Task: estimate the HSE06 ΔSCF on r2SCAN geometries result for a Ga atom (neighbours O at 1.86, 1.87, 1.99 and 2.04 Å; H at 1.67 Å; nearest metal Zn at 2.85 Å; 1.67 Å from the defect) at interstitial H (charge -1; as H on metal; nearest metals Ga at 1.7 Å, Zn at 1.7 Å, Ga at 2.4 Å, In at 2.9 Å and In at 2.9 Å) in amorphous In-Ga-Zn oxide (In:Ga:Zn = 3:2:1) (remark: not checked against measurements; a learned potential made the glass; usually not the lowest form at this charge; without the cell's charged background, about 0.2 eV higher per unit of positive charge).
Answer: E_B(Ga 2p) − ⟨E_B(Ga 2p, defect-free film)⟩ -0.32 eV

Task: estimate the PBEsol ΔSCF on r2SCAN geometries result for the O–Cd complex (O_P–Cd_Ga) in cubic gallium(III) phosphide (charge -2, atom: Cd with 1 O at 2.32 Å, 3 P at 2.57 to 2.72 Å and 1 Ga at 2.79 Å, part of the defect) (remark: such values missed their lab check, which had only other elements; one k-point can split like atoms by about 0.3 eV).
Answer: Cd 3d core-level shift with respect to Cd_Ga in the -1 charge state -0.41 eV

Q: What does optB88-vdW//rev-vdW-DF2 give for the reaction Ru(C6H6)(chd)* → Ru(chd)* + C6H6* on Al-terminated RuAl(100) precovered with 14.9 Al per nm² (1.61 nm² cell, chd: 1,3-cyclohexadiene) (remark: the same calculation in rev-vdW-DF2 missed its lab check on clean surfaces' barriers; the barrier may be too high, as the path starts above the reactants' lowest state; the layer is metastable; DFT didn't follow the whole path)?
A: The transition-state energy relative to the adsorbed reactant is 1.55 eV and the TS energy vs. gas-phase reactant is 0.58 eV.

Task: estimate the HSE06 result for oxygen interstitial close to the amorphous HfO₂/amorphous InGaZn₄O₇ interface (1.6 Å into the amorphous HfO2 from interface 2, bonded to 1 O at charge +2, bonded to 1 Hf + 1 In + 2 Zn at charge -2) (remark: one site in one model; the defect moves or rebonds away from this site; its depth differs with its charge; this method missed its lab check).
Answer: -1/-2 trap level above the valence band edge of amorphous HfO₂ 1.96 eV and (-1/-2) charge transition level below the CBM of amorphous HfO₂ 3.60 eV

Q: What does r2SCAN+rVV10 with PBEsol's Born charges and ε∞ give for Zn/W co-substituted anatase TiO₂ with 1 Zn and 1 W on the Ti sublattice per 16 f.u. (lowest arrangement found, stress-free, space group Pmm2, the ideal anatase cell's axes a ≤ b, single domain at 0 K and fixed strain) (remark: this method missed its lab check)?
A: The dielectric constant along a between fields of ±1 MV/cm is 65.1, the a-axis polarisation induced by a field of 1 MV/cm is 5.67 μC cm⁻² and the capacitive energy density at an a-axis electric field of 1 MV/cm is 2.74 J/cm³.

Q: What does r2SCAN give for an O atom (bonded to 1 In and 2 Ga; 2.87 Å from the defect) at an O vacancy (charge +2; the missing O was bonded to 3 Ga; nearest metals Ga at 2.1 Å, Ga at 2.3 Å, Ga at 2.7 Å, Ga at 2.7 Å and Ga at 3.8 Å) in amorphous In-Ga-O with In:Ga = 1:5 (remark: such values missed their lab check; a learned potential made the glass; the sign means little, as η is near 1)?
A: The ¹⁷O quadrupolar coupling constant C_Q is 5.42 MHz and the quadrupolar asymmetry parameter η_Q is 0.98.

Task: estimate the r2SCAN on HSE06 geometries result for the Mn–Ca complex (Mn_Ga–Ca_Ga) in wurtzite gallium(III) nitride (charge 0, spin 3/2, about Cs symmetry).
Answer: summed spin population Σρ(Ca) 0.00 electrons, summed spin population Σρ(Ga) 0.12 electrons, summed spin population Σρ(Mn) 2.84 electrons and summed spin population Σρ(N) 0.04 electrons

Q: What does rev-vdW-DF2 give for the transition state for diffusion of O into the Si-terminated tetragonal WSi₂(112) surface (the most weakly bound atom of an adsorbed layer of 4.8 O atoms/nm² (4 per cell), with the others left on the surface, between its most stable site on the surface and that up to 2.15 Å deep) (remark: rough, as the saddle is mainly a motion of other atoms; the saddle leads to a state with another adatom moved)?
A: The smaller of the two oxygen normal-mode frequencies transverse to the reaction path with the host immobilized is 361 1/cm and the O local vibrational mode (LVM) frequency, higher of two normal to the migration path, host frozen is 642 1/cm.

Task: estimate the binary-encounter-Bethe (BEB) theory on G0W0 levels//ωB97X-D3(BJ) result for gaseous Cu(nacnac)(PH3) (name: (N,N'-dimethyl-2,4-pentanediiminato)(phosphine)copper) (remark: not checked against measurements).
Answer: σ_ion (total, electron impact, 8 eV) 0.513 Å², σ_ion (total, electron impact, 10 eV) 1.58 Å², σ_ion (total, electron impact, 12 eV) 2.94 Å², σ_ion (total, electron impact, 15 eV) 6.02 Å², σ_ion (total, electron impact, 20 eV) 12.9 Å² and σ_ion (total, electron impact, 30 eV) 22.9 Å²

Task: estimate the PBEsol on r2SCAN geometries result for Pd at an Hf site in a-Hf₄₁Si₁₁N₄₈ (mean over sites) (remark: not checked against measurements; a learned potential made the glass; other atoms move most in some hops; some hops don't start from their lowest state; sites were chosen for an easy hop of the host's atom).
Answer: energy barrier for hopping into an adjacent Hf vacancy 0.98 eV

Task: estimate the r2SCAN+rVV10 result for a shorted Rh(110)/t-HfO₂(100) (P42/nmc)/Rh(110) capacitor (8 cation planes thick, clamped to the polar phase's lattice, pseudocubic indices, fourfold axis in the plane along the polar phase's long axis, fcc Rh strained to fit the film, abrupt single-domain model) (remark: not checked against measurements).
Answer: minor principal strain imposed on the electrode to fit the film (positive in tension) -2.7 % and maximum in-plane principal strain applied to the electrode to match the film (positive for tension) -1.0 %

Q: What does HSE06 give for interstitial Ru in α-Al2O3 (R-3c) (charge 0, spin 1, about S6 symmetry, nucleus: O with 4 Al at 1.86 to 2.13 Å and 1 Ru at 2.22 Å, 2.22 Å from the atom with the most spin, mean of 6 alike) (remark: the ground state is unsure)?
A: The p-orbital spin population in the atom's PAW sphere is 0.045 electrons.